DFT results

Calculations on h-zirconium ruthenium phosphide(213̄1) surface with r2SCAN yield a surface energy of 2.0 J/m². With r2SCAN, we obtain for O43 W14 in P1̄ a shear modulus of 54 GPa and a Young's modulus of 143 GPa. Calculations on the Fᵢ defect in Al1 O6 Sb1 Ti1 in Pnc2 with the study of a defect (r2SCAN, against HSE06's band edges) yield a defect's formation energy in mid-gap, under the growth that favours it of 4.10 eV and a mid-gap cost of interstitial F from its element of 1.34 eV. With r2SCAN+rVV10, we obtain for Cs1 Cu1 La2 Se3 Te1 in Cmcm a shear modulus of 22 GPa and a Young's modulus of 55 GPa. With G₀W₀@r2SCAN, we obtain for Mg3HfBe2B26 in C2 a calculated band gap by G0W0 of 1.45 eV. Calculations on Ba1 In4 O7(1 3 0) surface in Cmcm with r2SCAN yield an ionization energy of 5.1 eV. With r2SCAN, we obtain for Al2 Co1 Si1 Ti2 in Cmcm a volume of 14 Å³ per atom. Calculations on Ni3 Ti1 in P6₃/mmc with r2SCAN yield a magnetic moment of 0.0 μB per atom. With r2SCANh, we obtain for Lu15 O48 Pb1 Re1 W7 in P1 a density of 9.72 g/cm³ and an energy above competing phases of 11 meV/atom. With r2SCAN, we obtain for B2 Ni1 Zr1 in Cmcm a volume of 10 Å³ per atom. Calculations on IrS₂ (iridium disulfide) in P3̄m1 with optB86b-vdW yield a formation energy of -0.3 eV per atom. As measured, IrS2 (Pnma) has a formation enthalpy of -138 kJ/mol. With r2SCAN, we obtain for Ag6 Al2 Ti1(1 0 9) surface in I4/mmm a surface energy of 1.1 J/m². With r2SCAN+U, we obtain for Fe2 O5 Sr2 in Ima2 a magnetic moment of 0.0 μB per atom. With r2SCAN, we obtain for Ca1 Li2 Mg10 N12 Sr3 Y2 in C2/m a density of 3.75 g/cm³, an energy above competing phases of 32 meV/atom and a cohesive energy of 4.10 eV/atom. With PBE0, we obtain for Cs3 F3 K2 O8 Sr2 Ta2 in C2/m a formation energy of -2.8 eV per atom. Calculations on Ga8O11F2 in C2/m with HSE06 yield a calculated band gap of 4.2 eV. With r2SCAN+rVV10, we obtain for Mg2 S3 Se1 in P2₁ a shear modulus of 40 GPa and a Young's modulus of 100 GPa. Calculations on Ge20 Si3 in Pm3̄n with r2SCAN yield a magnetic moment of 0.0 μB per atom. With r2SCAN, we obtain for Zn2AsI in I-42d a magnetic moment of 0.0 μB per atom. Calculations on Cs2 Rh3 Ru1 Sb4 in Cm with r2SCAN+rVV10 yield a volume of 28 Å³ per atom. With r2SCAN, we obtain for Al3 Ga1 N4(3 1 3̄) surface in Cm a surface energy of 2.4 J/m². With r2SCAN+rVV10, we obtain for Sc4AsSe3 in I4/mmm an elongation of the equilibrium shape of 1, a flatness of the equilibrium shape of 1.01, a mean surface energy of the equilibrium shape of 0.74 J/m², a formation energy of a 5 nm particle of -1.679 eV per atom, a sphericity of the equilibrium shape of 0.81 and a share of the equilibrium shape on {001} of 33 %. With HSE06, we obtain for HgGeTeO6 in P312 a calculated band gap of 2.4 eV. Calculations on Bi5 Cs1 Ti3(0001) surface in P6/mmm with r2SCAN+rVV10 yield a surface energy of 0.3 J/m².